Calculated properties

We ran r2SCAN with spin–orbit coupling on mobile holes (h⁺) in AgYBaTeSe2 [Cmcm] and found that its thermopower at 600 K for a doping level of 1e+18 cm⁻³ is 544 μV/K, its thermopower at 600 K for a doping level of 1e+19 cm⁻³ is 348 μV/K, its thermopower at 600 K for a doping level of 1e+20 cm⁻³ is 170 μV/K and its thermopower at 600 K for a doping level of 1e+21 cm⁻³ is 54 μV/K.
We ran r2SCAN with spin–orbit coupling on electrons in CuZn2AlTe4 [I-42m] and found that its thermopower at 600 K for a doping level of 1e+18 cm⁻³ is -450 μV/K, its thermopower at 600 K for a doping level of 1e+19 cm⁻³ is -274 μV/K, its thermopower at 600 K for a doping level of 1e+20 cm⁻³ is -155 μV/K and its thermopower at 600 K for a doping level of 1e+21 cm⁻³ is -91 μV/K.